{"formula": "amorphous gallium zinc oxide with an atomic Ga:Zn ratio of 1:5", "case": "Zn atom (bonded to 4 O at 1.89 to 2.11 Å) (the highest in coupling of 3 such), quenched structure 3, no defects", "xc": "r²SCAN", "remark": "such values missed their lab check; a learned potential made the glass", "quadrupole coupling C_Q of ⁶⁷Zn [MHz]": 25.6, "field-gradient asymmetry η": 0.40}
{"formula": "amorphous indium zinc oxide with an atomic In:Zn ratio of 1:2", "case": "Zn atom (bonded to 4 O; 2.52 Å from the defect) at an O vacancy (charge +2; the missing O was bonded to 2 In and 2 Zn; nearest metals In at 2.4 Å, Zn at 2.5 Å, Zn at 2.7 Å, In at 2.8 Å and Zn at 2.9 Å)", "xc": "r²SCAN", "remark": "such values missed their lab check; a learned potential made the glass; includes a lasting rearrangement of the glass; the sign means little, as η is near 1", "quadrupole coupling C_Q of ⁶⁷Zn [MHz]": -27.5, "field-gradient asymmetry η": 0.99}
{"formula": "amorphous gallium zinc oxide with an atomic Ga:Zn ratio of 1:2", "case": "Zn atom (bonded to 4 O at 1.86 to 2.15 Å), quenched structure 5, no defects", "xc": "HSE06 on r²SCAN geometries", "remark": "such values missed their lab check; a learned potential made the glass", "quadrupole coupling C_Q of ⁶⁷Zn [MHz]": -38.1}
{"formula": "amorphous In-Zn oxide (In:Zn = 1:5)", "case": "Zn atom (bonded to 4 O; 3.27 Å from the defect) at an O vacancy holding two H (charge 0; as two H on metals; the missing O was bonded to 2 In and 2 Zn; nearest metals Zn at 2.1 Å, Zn at 2.1 Å, In at 2.2 Å, In at 2.8 Å and Zn at 3.2 Å)", "xc": "HSE06 on r²SCAN geometries", "remark": "such values missed their lab check; a learned potential made the glass", "quadrupole coupling C_Q of ⁶⁷Zn [MHz]": 19.6}
{"formula": "amorphous gallium zinc oxide with an atomic Ga:Zn ratio of 1:1", "case": "Zn atom (bonded to 4 O at 1.91 to 2.09 Å), quenched structure 3, no defects", "xc": "r²SCAN", "remark": "such values missed their lab check; a learned potential made the glass; the sign means little, as η is near 1", "quadrupole coupling C_Q of ⁶⁷Zn [MHz]": 23.1, "field-gradient asymmetry η": 0.97}